DFT results

InGaZnO4 (amorphous), O atom (bonded to 2 In, 1 Ga and 1 Zn at 1.89 to 2.36 Å), pristine structure from quench run 6 by r2SCAN with semicore states (remark: such values missed their lab check; a learned potential made the glass) -> nuclear quadrupole coupling constant C_Q of ¹⁷O 3.30 MHz
aqueous conversion of [SnF(H2O)5]³⁺ (octahedral, singlet) to [SnF(H2O)6]³⁺ (capped trigonal prismatic, singlet), equation balanced using liquid H2O by PBE0-D3(BJ)/SMD//B3LYP-D4 with no outer waters (remark: not checked against measurements) -> standard-state Gibbs free energy change (25 °C) 13.1 kJ/mol
Rh in Fm-3m, #225, interstitial N paired with interstitial O, 108-site cell, pair separation 3.20 Å, no common host neighbours, N with 4 and O with 4 Rh neighbours by RPBE on rescaled r2SCAN geometries (remark: not checked against measurements) -> E_bind (> 0 attractive, < 0 repulsive) 0.178 eV
gaseous InCl3(CO)⁺, doublet, cation of: carbonyltrichloroindium by ωB97X-D3(BJ) -> minimum center–ligand bond length r(In–Cl) 2.232 angstrom, center-to-ligand d_max(In–Cl) 2.379 angstrom, internuclear separation R(In–C) 2.434 angstrom, minimum bond angle θ(C–In–Cl) 97 deg, ∠(C–In–Cl)_max 104 deg, smallest Cl–In–Cl valence angle 69 deg
Mo adatom on a free-standing 1T-PtSe2 monolayer containing a single top-layer Se vacancy, adsorption geometry, approach from the underside by r2SCAN+rVV10 (remark: the spin state depends on the k-mesh) -> μ_Mo (Hirshfeld) 3.90 μ_B, total spin magnetic moment 6 μ_B
gas-phase reaction Zr(SiMe3)(OMe)3 → Zr(OMe)3 + SiMe3 by a collision-limit estimate on ωB97M-V//PBE0-D3(BJ) (remark: not checked against measurements) -> log10 of the upper limit to the high-pressure-limit rate constant (s⁻¹) at 200 °C -8.4, log10 of the upper limit to the high-pressure-limit rate constant (s⁻¹) at 300 °C -3.6, log10 of the upper limit to the high-pressure-limit rate constant (s⁻¹) at 400 °C -0.2
the gas-phase dissociative electron attachment e⁻ + Hdmamp → CH3C(CH2)(CH3)OH⁻ + NMe2, parent molecule: 1-dimethylamino-2-methyl-2-propanol by ωB97M-V//ωB97X-D3(BJ) (remark: not checked against measurements) -> thermodynamic energy threshold E_thr at 0 K 2.72 eV
the reaction acac* + HCOOH* → Hacac* + HCOO* on Ru(10-11), Hacac: acetylacetone (enol), acac: acetylacetonate by harmonic transition-state theory on rev-vdW-DF2 (remark: this method missed its lab check on barriers) -> log₁₀(k1/s⁻¹), forward step, per site with θ = 1 for each adsorbed reactant, T = 200 °C 10.7, log₁₀(k1/s⁻¹), forward step, per site with θ = 1 for each adsorbed reactant, T = 300 °C 11.4, log₁₀(k1/s⁻¹), forward step, per site with θ = 1 for each adsorbed reactant, T = 400 °C 11.9, log10 of the backward rate constant in site⁻¹ s⁻¹ at 300 °C and unit coverages 9.2
amorphous In-Ga-Zn-O (In:Ga:Zn = 1:4:1), Ga atom (bonded to 6 O; to 5 O without the defect; 3.97 Å from the defect) at an O vacancy (charge +2; the missing O was bonded to 1 In and 2 Ga; nearest metals Ga at 2.4 Å, In at 2.5 Å, Ga at 2.9 Å, Ga at 2.9 Å and Ga at 3.3 Å) by HSE06 on r2SCAN geometries (remark: such values missed their lab check; a learned potential made the glass; the sign means little, as η is near 1) -> gallium-71 quadrupolar coupling C_Q 11.6 MHz
Os2Al3 in I4/mmm, #139, Os-rich by 0.2 at.% by r2SCAN + dilute-defect thermodynamics (remark: this method missed its lab check on diffusion in compounds; a lower path may exist; uses lower magnetic states in which it wasn't relaxed) -> Q_eff for basal-plane diffusion via Os vacancies at 300 °C, E_f + Em 5.19 eV, Q_eff for basal-plane diffusion via divacancies at 300 °C, E_f + Em 5.39 eV, effective activation energy of diffusion perpendicular to the c axis at 300 °C, Os interstitial mechanism, formation and migration included 6.57 eV
amorphous In-Ga-Zn oxide (In:Ga:Zn = 5:1:3), O atom (neighbours Ga at 1.82 Å (which has 4 O), In at 2.08 Å (5 O), In at 2.18 Å (6 O)), defect-free, quenched sample 3 by DFT (r2SCAN) (remark: not checked against measurements; a learned potential made the glass) -> initial-state O 1s core-level binding energy shift relative to the O average in the defect-free film -0.12 eV
clean W(110), reaction Ru(tmm)(CO)3 → C7H5O3Ru* + H* (by C-H scission; Ru(tmm)(CO)3 = tricarbonyl(trimethylenemethane)ruthenium) at a full inhibitor layer of butanal (bound by butanal → C4H7O* + ½ H2; 4.0 per nm²), less one molecule per cell,, 1.48 nm² supercell by r2SCAN+rVV10 (remark: the inhibitors move aside, over an unknown barrier) -> transition-state Bader charge of the reacting C atom -0.58 e, transition-state Bader charge of the reacting H atom -0.13 e
monoclinic HfO2, Bi_Hf defect, charge state +1 by DFT (r2SCAN) -> mean Bader charge on 3 O atoms at 2.1 Å from the defect centre -1.22 e, average Bader charge of 2 O atoms 2.2 Å from the defect center (lower-valued of 2 types at that distance) -1.28 e, q_Bader(O) for one atom 2.2 Å from the defect center (higher of 2 distinct values at this distance) -1.23 e, QTAIM charge of a single O atom 2.3 Å away from the defect centre -1.30 e, QTAIM charge of a single Hf atom 3.4 Å away from the defect centre 2.65 e, mean Bader charge on 5 Hf atoms at 3.5 Å from the defect centre 2.65 e
Si substituting for W at the coincidence interface of tetragonal WSi2(110) with Ti-terminated TiN(111), 4:9 surface-cell coincidence at 0.2° rotation, TiN strained by 1.2% and 0.4%, one antisite atom per 0.71 nm² by RPBE (remark: the same calculation in r2SCAN missed its lab check; an idealized interface, with no sites tried inside the TiN; the conductor would break within itself first) -> ΔW_sep per antisite (Rice–Wang), antisite on the WSi2 fracture surface, negative if embrittling -0.64 eV
C in Fd-3m, #227, C_i–C_i center, ground-state configuration in each charge state by DFT (r2SCAN) -> P_min (q = -1, EF at VBM), lowest principal value of the elastic dipole tensor Pij (P > 0 for expansion) 31.6 eV, intermediate principal double-force moment of the defect (elastic dipole, positive = expansive), charge -1, Fermi level at the top of the valence band 58.2 eV, maximum principal elastic dipole, charge -1, EF − E_VBM = 0 (positive for expansion) 90.2 eV
TMS-functionalized α-cristobalite SiO2(101) with 2.4 O-TMS and 2.4 OH per nm², surface O atom (bonded to 2 Si; 2.7 Å below the surface's top heavy atom; one of 4 alike) by r2SCAN+rVV10 (remark: one of several forms of this termination) -> distance from O to its nearest bonded Si neighbour 1.61 angstrom, d_max(O–Si) 1.67 angstrom
aqueous reaction of HF with Si(NH2)2F–NHSiH3 (a molecular model of silicon nitride) to cleave the Si–N linkage, 4 extra explicit H2O, [etchant] = 1 M, associative pathway by LC-ωPBE-D3(BJ)/SMD//B3LYP-D4 (remark: this method missed its lab check) -> Gibbs free energy of the third intermediate (adduct) relative to the separated reactants at 25 °C -79.4 kJ/mol, ΔG_IM4 relative to the sum of the isolated reactants (adduct, T = 25 °C) -42.0 kJ/mol, free-energy difference at 25 °C (fifth intermediate, an adduct, minus separated reactants) -48.2 kJ/mol, relative free energy of TS6 (Si-N scission, 25 °C, isolated reactants = 0) -34.9 kJ/mol, ΔG of the product complex vs. separated reactants (25 °C) -69.2 kJ/mol
gaseous SbH2(SH), name: dihydrido(sulfanyl)antimony by binary-encounter-Bethe (BEB) theory on Hartree-Fock orbitals with an ωB97M-V threshold (remark: not checked against measurements) -> maximum total ionisation cross section by electron impact 9.62 Å², electron ionization (EI) cross-section peak energy 56 eV
an extra Al atom in borophosphosilicate glass with three B and two P to 14 Si, charge +3, mean over cells' lowest sites by DFT (r2SCAN) (remark: this method missed its lab check; the glass is a bond-switching model) -> nearest-neighbor distance of Al 1.75 angstrom
a single Au adatom on Cu(100) by r2SCAN+rVV10 -> exchange-reaction energy with a surface atom 0.202 eV
a 3-atom Al cluster on Mo(110), lowest form found, unreacted with the surface by DFT (PBEsol) (remark: the same calculation in r2SCAN+rVV10 missed its lab check; a cluster changed between flat and heaped in this method) -> energy released per atom when isolated adatoms aggregate into the cluster (positive if exothermic) 0.24 eV, binding energy of one atom to the rest of the adsorbed cluster, relative to an isolated adatom (positive if bound) 0.37 eV, per-atom energy with the bulk metal as zero -0.65 eV, cohesive energy per atom of the adsorbed cluster, including its bonding to the surface, vs. free atoms (positive = bound) 4.46 eV
[Ru(C2H6O7P2)(H2O)4]⁺(aq), octahedral, doublet, ligand bound by 2 phosphoryl O, protonated at alcohol O and phosphoryl O ×2; ligand, in any protonation state: 1-hydroxyethane-1,1-diphosphonate by ωB97M-V/SMD//B3LYP-D4 with no outer waters -> lowest Wiberg bond order from Ru to the ligand's phosphoryl O 0.48, highest Wiberg bond order from Ru to the ligand's phosphoryl O 0.49, Wiberg bond order between Ru and coordinated water 0.35
thermal ALD of MoSi2 on Si-terminated tetragonal MoSi2(112) from MoCl5, then Si3H8, doses: 10 Pa for 2 s then 100 Pa for 10 s, with 5 s purges by a mean-field microkinetic model on rev-vdW-DF2 (worse than guessing on published processes) (remark: this model missed its lab check; some by-products' volatility is assumed; saturation is unsure, as dense layers rebuild the surface; no growth of MoSi2, with solid MoCl2 favoured; that may be false, as this functional puts deposition too far uphill; not yet steady) -> net number of Mo atoms deposited per unit area per cycle at 100 °C 0.00 atoms/nm², net number of Si atoms deposited per unit area per cycle at 100 °C -0.013 atoms/nm²
the gas-phase dissociative electron attachment e⁻ + BH3(OMe2) → BH2(OMe2) + H⁻ by r2SCAN-D4//ωB97X-D3(BJ) (remark: not checked against measurements) -> thermodynamic energy threshold E_thr at 0 K 3.46 eV